First-principles data

1. beta-Si3N4, As substitutional on Si, charge +1: DFT-HSE06 separation between the arsenic atom and each of its 4 nearest nitrogen atoms 1.77 Å, radial force constant k_r between As and each of its 4 nearest N neighbours 19.3 eV/Å²